RPBE on rescaled r2SCAN geometries run on tetragonal W2N in I4_1/amd (remark: not checked against measurements) finished: bulk ballistic conductance per area at 300 K (along [110]) = 0.873 ×10¹⁵ S/m²
PBEsol on rescaled r2SCAN geometries run on NbSi2 in P6222 (remark: not checked against measurements) finished: bulk ballistic conductance per area at 300 K (along [11-2-3]) = 0.377 ×10¹⁵ S/m²
PBEsol + non-self-consistent spin-orbit coupling on rescaled r2SCAN geometries run on Ru2Al3 in I4/mmm (remark: not checked against measurements) finished: bulk ballistic conductance per area at 300 K (along [100]) = 0.491 ×10¹⁵ S/m²
RPBE on rescaled r2SCAN geometries run on Nb3Al in Pm-3n (remark: not checked against measurements) finished: bulk ballistic conductance per area at 300 K (along [100]) = 0.961 ×10¹⁵ S/m²